Q: What does r2SCAN meta-GGA give for orthorhombic RhVO4 (space group No. 63)?
A: The net spin moment is 0.00 μB per atom.

Q: What does r2SCAN meta-GGA give for hexagonal Lu3Ni2Tl4 (space group No. 174)?
A: The density is 12.68 g/cm³, the energy of cohesion is 3.71 eV atom⁻¹ and the DOS at the Fermi level is 0.302 per eV per atom.

Task: estimate the r2SCAN meta-GGA result for orthorhombic As2S (space group No. 24).
Answer: calculated E_g 0.26 eV

Task: estimate the r2SCAN meta-GGA result for K2GdReH6 (space group Fm-3m).
Answer: shear modulus G 37 GPa and modulus of elasticity in tension 92 GPa

Task: estimate the r2SCAN meta-GGA result for rhombohedral Na2RuSbO6 (space group No. 148).
Answer: average volume per atom 12.6 Å³ per atom

Q: What does r²SCAN+rVV10 with independent particles and HSE06's gap, where absorption reaches 1 per μm give for monoclinic ordered Ga0.5Al0.5Te (space group No. 8) (gap: HSE06, wavelength: 589, thickness: 500)?
A: The photon energy at α = 1 × 10⁴ cm⁻¹ is 2.19 eV.

Q: What does r²SCAN+U+rVV10 give for tetragonal CoI6 (space group No. 88)?
A: The largest atom-resolved magnetic moment is 2.55 μB, the μ_0M is 0.00 T and the energy change from FM to the most stable non-FM ordering is -3.8 meV per magnetic atom.

Task: estimate the r2SCAN meta-GGA result for tetragonal TiMnH4 (space group No. 123).
Answer: density 4.30 g/cm³, E_compound − E_competing phases 11 meV/atom, energy of cohesion 3.16 eV atom⁻¹ and DOS at the Fermi level 0.23 per eV per atom

Q: What does r2SCAN meta-GGA give for tetragonal Ca5V4O9 (space group No. 139)?
A: The average volume per atom is 11.9 Å³ per atom.

Task: estimate the r²SCAN+rVV10 result for monoclinic ordered Ba0.5Ca0.5Cl2 (space group No. 13).
Answer: formation energy from the elements -2.89 eV atom⁻¹

Q: What does DFT (PBE) give for rhombohedral Ta3C2N (space group No. 166)?
A: The density is 14.56 g/cm³, the E_compound − E_competing phases is 40 meV/atom, the energy of cohesion is 8.31 eV atom⁻¹ and the DOS at the Fermi level is 0.30 per eV per atom.

Task: estimate the DFT (PBE) result for orthorhombic Zr2TiAl2Si4 (space group No. 63).
Answer: density 4.42 g/cm³, E_compound − E_competing phases 50 meV/atom, energy of cohesion 5.33 eV atom⁻¹ and DOS at the Fermi level 0.41 per eV per atom